DFT results

| crystal | symmetry | functional | computed band gap [eV] |
|---|---|---|---|
| CoPd3Si4 | Pm | r2SCAN+rVV10 | 0.00 |